{"formula": "Hf2 S3 Se5 Ta2", "sg": "Pm, #6", "case": "2D slab, 2 layers", "xc": "r2SCAN+D3(BJ)", "energy of cleavage [J/m2]": 0.41}
{"formula": "I6 Mg2 V1", "sg": "P-31m, #162", "case": "2D slab, 1 layer", "xc": "rVV10", "energy of cleavage [J/m2]": 0.27}
{"formula": "I3 Ni1", "sg": "R-3, #148", "case": "2D slab, 2 layers", "xc": "r2SCAN+D3(BJ)", "energy of cleavage [J/m2]": 0.24}
{"formula": "B2 O9 S2", "sg": "C2, #5", "case": "2D slab, 1 layer", "xc": "r2SCAN+D4", "energy of cleavage [J/m2]": 0.20}
{"formula": "Ge2 P2 Sr1", "sg": "R-3m, #166", "case": "2D slab, 2 layers", "xc": "rVV10", "energy of cleavage [J/m2]": 0.74}
{"formula": "At1 Hf1 N1", "sg": "Pmmn, #59", "case": "2D slab, 2 layers", "xc": "rVV10", "energy of cleavage [J/m2]": 0.36}
{"formula": "H4 I1 P1", "sg": "P4/nmm, #129", "case": "2D slab, 1 layer", "xc": "rVV10", "energy of cleavage [J/m2]": 0.54}
{"formula": "Mo2 S10 W3", "sg": "Cm, #8", "case": "2D slab, 2 layers", "xc": "rVV10", "energy of cleavage [J/m2]": 0.48}